Within PBEsol on rescaled r2SCAN geometries, the Ti-B pair (Ti on Ru's site and interstitial B) in Ru in P63/mmc (96-site supercell) (remark: not checked against measurements) is found to have a maximum binding energy among the configurations examined (attraction positive) of 0.173 eV.